Simulation summary

We ran r²SCAN on ordered Mg₀.₅Cd₀.₅CuO₂ in Pm, monoclinic (62% unlike-species pairs, Pm ordering) (remark: doubtful: it includes the strain energy of another functional's geometry) and found that its energy relative to the Pm order with 46% unlike pairs is -8.838 meV/atom.
We ran PBE+rVV10L on ordered InP₀.₅As₀.₅ in P4̄m2, tetragonal (remark: doubtful: it includes the strain energy of another functional's geometry) and found that its energy relative to the R3m order is -1.351 meV/atom.
We ran MACE-MPA-0 (machine-learned potential) on Pt4FeAl3 in P3m1 (remark: without LO-TO splitting) and found that its top optical phonon is 365 cm-1.
When ordered Mg₀.₅Zn₀.₅O in Pm, monoclinic is calculated with GGA-PBE, the volume is 12.3 Å³/atom.